1. magnesium zinc sulfide Mg3ZnS4 (I-42m), keeping the Mg3ZnSe4 lattice: AK13 mean high-frequency relative permittivity 3.462, directionally averaged long-wavelength refractive index 1.861, birefringence n∥ − n⊥ relative to the optic axis 0.001
2. hafnium scandium titanium arsenide Hf3ScTi4As4 (I4mm): LDA near-Fermi-level density of states (DOS, window half-width ≈ 0.4 eV) 0.567 states/eV per atom